DFT results

crystal	space group	method	shear modulus (Hill average) [GPa]	Young's modulus (Hill average) [GPa]	elastic constant C11 [GPa]	elastic constant C12 [GPa]	elastic constant C13 [GPa]	elastic constant C33 [GPa]
Sr2BiNbO6	P4/mmm, No. 123	MACE-MPA-0 (machine-learned potential)	48.71	128.8	189.8	122.5	56.20	234.1